DFT results

| formula | symmetry | theory | result |
|---|---|---|---|
| BaSr3Sb2O | I4mm | r²SCAN+rVV10 | percent a-axis strain at 1% volumetric strain 0.27; percent change in lattice parameter c per 1% change in volume 0.46 |
| chalcopyrite AgInSe2 | I-42d | r²SCAN+rVV10 | percent a-axis strain at 1% volumetric strain 0.31; percent change in lattice parameter c per 1% change in volume 0.38 |
| PbPdO2 | Imma | r²SCAN | percent a-axis strain at 1% volumetric strain 0.11; percent change in lattice parameter b per 1% change in volume 0.10; percent change in lattice parameter c per 1% change in volume 0.79 |
| TiP-type HfAs | - | r²SCAN | percent a-axis strain at 1% volumetric strain 0.37; percent change in lattice parameter c per 1% change in volume 0.25 |
| YbAuSb | P63mc | r²SCAN | percent a-axis strain at 1% volumetric strain 0.16; percent change in lattice parameter c per 1% change in volume 0.69 |
| Gd3CuO6 | P-1 | r²SCAN | percent a-axis strain at 1% volumetric strain 0.11; percent change in lattice parameter b per 1% change in volume 0.24; percent change in lattice parameter c per 1% change in volume 0.58 |
| Pt3Cd | Cmmm | r²SCAN | percent a-axis strain at 1% volumetric strain 0.37; percent change in lattice parameter b per 1% change in volume 0.29; percent change in lattice parameter c per 1% change in volume 0.34 |
| alpha-SnTe | - | r²SCAN+rVV10 | percent a-axis strain at 1% volumetric strain 0.22; percent change in lattice parameter c per 1% change in volume 0.56 |
| Zr2Al4C5 | R-3m | r²SCAN | percent a-axis strain at 1% volumetric strain 0.32; percent change in lattice parameter c per 1% change in volume 0.36 |
| La3BiO6 | R-3 | r²SCAN | percent a-axis strain at 1% volumetric strain 0.30; percent change in lattice parameter c per 1% change in volume 0.41 |
| SrRh2As2 | I4/mmm | r²SCAN | percent a-axis strain at 1% volumetric strain 0.20; percent change in lattice parameter c per 1% change in volume 0.60 |
| Li8SnO6 | R-3 | r²SCAN | percent a-axis strain at 1% volumetric strain 0.33; percent change in lattice parameter c per 1% change in volume 0.33 |
| double perovskite Ca2ScTaO6 | - | r²SCAN | percent a-axis strain at 1% volumetric strain 0.35; percent change in lattice parameter b per 1% change in volume 0.30; percent change in lattice parameter c per 1% change in volume 0.35 |
| BaS2 | C2/c | r²SCAN+rVV10 | percent a-axis strain at 1% volumetric strain 0.28; percent change in lattice parameter b per 1% change in volume 0.45; percent change in lattice parameter c per 1% change in volume 0.26 |
| CoB | Pnma | r²SCAN | percent a-axis strain at 1% volumetric strain 0.44; percent change in lattice parameter b per 1% change in volume 0.29; percent change in lattice parameter c per 1% change in volume 0.27 |
| MnPdAs | P-62m | r²SCAN | percent a-axis strain at 1% volumetric strain 0.30; percent change in lattice parameter c per 1% change in volume 0.40 |
| Gd6MoO12 | R-3 | r²SCAN | percent a-axis strain at 1% volumetric strain 0.33; percent change in lattice parameter c per 1% change in volume 0.35 |
| YBO2Se | Cmc21 | r²SCAN | percent a-axis strain at 1% volumetric strain 0.28; percent change in lattice parameter b per 1% change in volume 0.56; percent change in lattice parameter c per 1% change in volume 0.15 |
| perovskite YTiO3 | Pnma | r²SCAN+U | percent a-axis strain at 1% volumetric strain 0.17; percent change in lattice parameter b per 1% change in volume 0.45; percent change in lattice parameter c per 1% change in volume 0.38 |
| Zr5Sb3As | P63/mcm | r²SCAN | percent a-axis strain at 1% volumetric strain 0.27; percent change in lattice parameter c per 1% change in volume 0.46 |
| Cu2Al2SeS3 | C2 | r²SCAN | percent a-axis strain at 1% volumetric strain 0.31; percent change in lattice parameter b per 1% change in volume 0.35; percent change in lattice parameter c per 1% change in volume 0.36 |
| DyPtAs | P63/mmc | r²SCAN | percent a-axis strain at 1% volumetric strain 0.20; percent change in lattice parameter c per 1% change in volume 0.60 |
| In2VO5 | Pna21 | r²SCAN+U | percent a-axis strain at 1% volumetric strain 0.43; percent change in lattice parameter b per 1% change in volume 0.38; percent change in lattice parameter c per 1% change in volume 0.19 |
| CdBe4Te5 | I-4m2 | r²SCAN+rVV10 | percent a-axis strain at 1% volumetric strain 0.36; percent change in lattice parameter c per 1% change in volume 0.29 |